Computed values

crystal & functional & remark & result \\
\hline
hexagonal ZnS (10-10) [4H polytype] on tetragonal PbTiO3 (100) & r²SCAN+rVV10 & - & interface separation energy 0.88 J/m^2; minimum atom–atom distance between film and substrate 1.99 Å; interfacial dipole 1.20 eV \\
ScPd2Ga on F-terminated diamond(110) & r2SCAN & - & interfacial energy per unit area (γ_int) -3.46 J/m^2 \\
SiO2 (100) [I-42d] with an orthorhombic antiperovskite Sr3SiO (100) overlayer & r²SCAN+rVV10 with HSE06 band edges & - & VBO (film − the substrate) 6.64 eV; CBO (film − the substrate) -0.50 eV \\
amorphous Al2O3–largely disordered SrTa interface & r2SCAN & a learned potential made the glass & workfunction of the detached gate metal 2.751 eV; ideal work of separation with unrelaxed surfaces 3.796 J/m^2 \\